Computed values

Task: estimate the HISS result for defect complex of Sn_In and F near the interface of amorphous HfO2 on amorphous In2O3 (d_int = 3.0 Å (in a-In2O3, from interface #1)) (remark: one site in one model; not checked against measurements).
Answer: F binding energy at fixed charge state q = +1 (free-atom reference, positive = bound) 2.18 eV and energy released on binding a free F atom, with the Fermi level at the conduction-band minimum of amorphous In2O3 3.77 eV

Q: What does HSE06+D3(BJ) give for a Se vacancy with added F near the interface of amorphous Al2O3 on monolayer WSe2 (1.6 Å into the monolayer WSe2 from interface 1) (remark: one site in one model; includes a wider rearrangement of the stack; not checked against measurements)?
A: The F binding energy at fixed charge state q = 0 (free-atom reference, positive = bound) is 4.15 eV, the F binding energy at fixed charge state q = -1 (free-atom reference, positive = bound) is 5.61 eV, the F binding energy at fixed charge state q = -2 (free-atom reference, positive = bound) is 6.03 eV, the binding energy (positive if bound) relative to a free F atom, Fermi level at the VBM of monolayer WSe2 is 4.95 eV and the atomic F binding energy (positive if bound), EF at mid-gap of single-layer WSe2 is 5.25 eV.